VASP (PBEsol with hybrid band edges) predicts that GaAs grown at 900 °C (anion share 0.7) with Be at a doping level of 10^20.65 cm⁻³ (remark: in holes, at the solubility limit) has a doping limit in cm⁻³ (log10) of 20.26.

VASP (PBEsol with hybrid band edges) predicts that germanium containing 10^20.35 aluminum atoms per cm³, grown in a 10^−1 bar hydrogen atmosphere at 650 °C and then heat-treated at 300 °C (remark: in holes, at the solubility limit) has a doping limit in cm⁻³ (log10) of 20.16.

VASP (PBEsol) predicts that GaSe grown at 700 °C (anion share 1) with Cd at a doping level of 10^17 cm⁻³ (remark: in holes, at the solubility limit) has a doping limit in cm⁻³ (log10) of 17.62.

HSE (33% exact exchange) defect energies in mass action predicts that GaAs grown at 950 °C (anion share 0.5) with Zn at a doping level of 10^19.15 cm⁻³ (remark: in holes, at the solubility limit) has a doping limit in cm⁻³ (log10) of 20.15.

HSE (33% exact exchange) defect energies in mass action gives SnSe grown at 700 °C (anion share 1) with Na at a doping level of 10^19.65 cm⁻³ (remark: in holes, at the solubility limit) a doping limit in cm⁻³ (log10) of 20.15.

VASP (PBEsol with hybrid band edges) gives a crystal of SnS with sodium doping of 10^18.85 per cm³, thermally annealed at 275 °C following 300 °C growth at anion share 1 under hydrogen at 10^−2.5 bar (remark: hydrogen from H2 or its compound with the anion, whichever gives it the lower chemical potential; in holes, at the solubility limit) a doping limit in cm⁻³ (log10) of 19.70.

Our DFT code (r2SCAN) predicts that WS2 grown at 1100 °C (anion share 0.75) with Nb at a doping level of 10^20.38 cm⁻³ (remark: in holes, at the solubility limit) has a doping limit in cm⁻³ (log10) of 20.84.

VASP (PBEsol with hybrid band edges) gives CdTe–CdSe alloy (20% CdSe) doped with P to 10^18.5 cm⁻³ and grown at 1000 °C at anion share 0.3 (remark: in holes, at the solubility limit) a doping limit in cm⁻³ (log10) of 17.24.

VASP (PBEsol with hybrid band edges) gives Si, doped with 10^18 cm⁻³ Al, grown at 700 °C (remark: in holes, at the solubility limit) a doping limit in cm⁻³ (log10) of 18.14.

VASP (PBEsol with hybrid band edges) gives ZnTe, doped with 10^18.3 cm⁻³ Li, grown at 625 °C with anion share 0.8 (remark: in holes, at the solubility limit) a doping limit in cm⁻³ (log10) of 17.49.

VASP (PBEsol with hybrid band edges) predicts that Si, doped with 10^19.45 cm⁻³ In, grown at 1200 °C (remark: in holes, at the solubility limit) has a doping limit in cm⁻³ (log10) of 17.37.

VASP (PBEsol with hybrid band edges) gives GaAs grown at 850 °C (anion share 0.5) with Mg at a doping level of 10^18.5 cm⁻³ (remark: in holes, at the solubility limit) a doping limit in cm⁻³ (log10) of 18.80.